Calculated properties

Within GGA-PBEsol, monoclinic CuAu7Ag2 (space group No. 6) (remark: doubtful: the cell and its end members may not have kept one structure) is found to have an enthalpy of mixing ΔH_mix from the P2/m end members Ag9Cu and Au9Cu of -36.02 meV/atom.